We ran r2SCAN on LaPdAg$_{2}$(101) surface (space group #139) and found that its electron work function is 2.54 eV.

We ran r2SCAN on Zr$_{5}$Sb$_{3}$(10$\bar{1}$0) surface (space group #193) and found that its electron work function is 4.09 eV.